Computed values

According to r2SCAN, half-Heusler NbFeSb has a crystallographic density D_x of 8.64 g cm⁻³, an E_hull (compound itself excluded from the hull) of -19 meV atom⁻¹ and a cohesive energy (E_coh) of 4.80 eV atom⁻¹.
At the r2SCAN+rVV10 level, the La2MgAl7(100) surface in P-4m2 shows a surface energy of 1.12 J m-2.
At the r2SCAN+rVV10 level, the ThReB4(110) surface in Cmmm shows a surface energy of 2.68 J m-2.
At the PBEsol level, La3Mg7Ir4 in C2/m shows an average volume per atom of 21.1 A^3/atom.
At the r2SCAN level, LaTaON2 in P1 shows a crystallographic density D_x of 9.08 g cm⁻³, an E_hull (compound itself excluded from the hull) of -75 meV atom⁻¹ and a cohesive energy (E_coh) of 7.11 eV atom⁻¹.
According to r2SCAN+rVV10, ordered Mg0.75Hg0.25Te in I-42m has a hydrogenic donor binding energy of 30.7 meV, a donor Bohr radius of 24.3 Å and a total (electronic + ionic) dielectric constant ε_0 for screening of a point charge of 9.7.
According to r2SCAN, the K2Mg3SiP4(010) surface in C222 has a surface energy of 0.28 J m-2.
At the the study of adsorption in HSE06 (starting from r2SCAN's structures) level, the La3BeAlS7(10-10) surface in P6_3 shows a CO adsorption energy (HSE06) of -0.34 eV.